formula  space group  method  mean atomic volume [Å³ per atom]
ordered Ge$_{0.5}$Si$_{0.5}$S$_{2}$  I-4  DFT-PBEsol  22.5